compound & case & theory & remark & result \\
\hline
a-Ti$_{20.3}$Zr$_{13}$O$_{66.7}$ & - & r2SCAN+rVV10 & a learned potential made the glass & harmonic heat capacity (100 K) 0.207 J/(g K); harmonic heat capacity (150 K) 0.336 J/(g K); harmonic heat capacity (200 K) 0.438 J/(g K); harmonic heat capacity (250 K) 0.514 J/(g K); harmonic heat capacity (300 K) 0.570 J/(g K); harmonic heat capacity (400 K) 0.642 J/(g K) \\
amorphous ZrO2 & interstitial Fe & HSE & this method missed its lab check; a learned potential made the glass; only 2 of 6 sites gave a value & standard deviation over sites of the vertical level above valence band (charge +3 to +4) 0.16 eV \\